At the r2SCAN+rVV10 level, K₃OCl (No. 62) shows a mean Bader charge (K) of 0.79 e, a mean Bader charge (O) of -1.52 e and a mean Bader charge (Cl) of -0.86 e.
At the r²SCAN level, Sc₉HfAl₂ (No. 123) shows a mean Bader charge (Sc) of 0.84 e, a mean Bader charge (Hf) of -2.67 e and a mean Bader charge (Al) of -2.31 e.
At the r²SCAN level, BaPdCr₂O₈ (No. 147) shows a mean Bader charge (Ba) of 1.69 e, a mean Bader charge (Pd) of 1.33 e, a mean Bader charge (Cr) of 2.16 e and a mean Bader charge (O) of -0.92 e.
At the r²SCAN level, YScCu₂ (No. 123) shows a mean Bader charge (Y) of 1.50 e, a mean Bader charge (Sc) of 1.48 e and a mean Bader charge (Cu) of -1.49 e.
According to r²SCAN, CoZn₆ (No. 65) has a mean Bader charge (Co) of -0.29 e and a mean Bader charge (Zn) of 0.05 e.
According to r2SCAN+rVV10, MnTi₂S₆ (No. 164) has a mean Bader charge (Mn) of 1.35 e, a mean Bader charge (Ti) of 1.85 e and a mean Bader charge (S) of -0.84 e.
At the r²SCAN level, La₃Zn₇Ga₄ (No. 12) shows a mean Bader charge (La) of 1.40 e, a mean Bader charge (Zn) of -0.27 e and a mean Bader charge (Ga) of -0.58 e.
According to r2SCAN+rVV10, FrCeSe₂ (No. 166) has a mean Bader charge (Fr) of 0.78 e, a mean Bader charge (Ce) of 1.82 e and a mean Bader charge (Se) of -1.30 e.
At the r2SCAN+rVV10 level, C8H4O8Pb2 (P-1) shows a mean Bader charge (Pb) of 1.52 e, a mean Bader charge (H) of 0.06 e, a mean Bader charge (C) of 0.86 e and a mean Bader charge (O) of -1.27 e.
According to r²SCAN, Li₂BiIO₆ (No. 148) has a mean Bader charge (Li) of 0.90 e, a mean Bader charge (Bi) of 2.12 e, a mean Bader charge (I) of 3.65 e and a mean Bader charge (O) of -1.26 e.
According to r²SCAN, La₂Pt₉In (No. 65) has a mean Bader charge (La) of 1.77 e, a mean Bader charge (Pt) of -0.48 e and a mean Bader charge (In) of 0.83 e.
According to r²SCAN, La3Rh2Cu2Si4 (Immm) has a mean Bader charge (La) of 1.51 e, a mean Bader charge (Rh) of -0.94 e, a mean Bader charge (Cu) of -0.60 e and a mean Bader charge (Si) of -0.36 e.
At the r²SCAN level, Sr3Ag2In7 (R-3m) shows a mean Bader charge (Sr) of 1.32 e, a mean Bader charge (Ag) of -0.53 e and a mean Bader charge (In) of -0.42 e.
According to r2SCAN+rVV10, Rb₃BaMg₂Cl₉ (No. 164) has a mean Bader charge (Rb) of 0.89 e, a mean Bader charge (Ba) of 1.59 e, a mean Bader charge (Mg) of 1.75 e and a mean Bader charge (Cl) of -0.86 e.
According to r²SCAN, Ti2Mn2IrPtAl2 (P-4m2) has a mean Bader charge (Ti) of 1.42 e, a mean Bader charge (Mn) of -0.20 e, a mean Bader charge (Ir) of -3.21 e, a mean Bader charge (Pt) of -2.82 e and a mean Bader charge (Al) of 1.79 e.
According to r²SCAN, CuAuS₄ (No. 11) has a mean Bader charge (Cu) of 0.57 e, a mean Bader charge (Au) of 0.40 e and a mean Bader charge (S) of -0.24 e.
At the r²SCAN level, V₂NiGa (No. 123) shows a mean Bader charge (V) of 0.66 e, a mean Bader charge (Ni) of -0.84 e and a mean Bader charge (Ga) of -0.47 e.
At the r²SCAN level, Sc₃RhAl₃Si₂ (No. 189) shows a mean Bader charge (Sc) of 1.52 e, a mean Bader charge (Rh) of -3.83 e, a mean Bader charge (Al) of 1.46 e and a mean Bader charge (Si) of -2.56 e.
According to r2SCAN+rVV10, TaPd₂Te₃ (No. 11) has a mean Bader charge (Pd) of -0.37 e, a mean Bader charge (Ta) of 1.45 e and a mean Bader charge (Te) of -0.24 e.
According to r2SCAN+rVV10, Mg2HgSe3 (Cc) has a mean Bader charge (Mg) of 1.65 e, a mean Bader charge (Hg) of 0.44 e and a mean Bader charge (Se) of -1.25 e.
According to r2SCAN+rVV10, CaGa₆Te₁₀ (No. 5) has a mean Bader charge (Ca) of 1.48 e, a mean Bader charge (Ga) of 0.67 e and a mean Bader charge (Te) of -0.55 e.
At the r2SCAN+U level, Mn₂P₅O₁₆ (No. 13) shows a mean Bader charge (Mn) of 2.08 e, a mean Bader charge (P) of 3.89 e and a mean Bader charge (O) of -1.48 e.
According to r2SCAN+U, AlW2MoO8 (P2/c) has a mean Bader charge (Al) of 2.60 e, a mean Bader charge (W) of 2.89 e, a mean Bader charge (Mo) of 2.05 e and a mean Bader charge (O) of -1.30 e.
According to r²SCAN, Sr₃Al₂O₆ (No. 139) has a mean Bader charge (Sr) of 1.58 e, a mean Bader charge (Al) of 2.55 e and a mean Bader charge (O) of -1.64 e.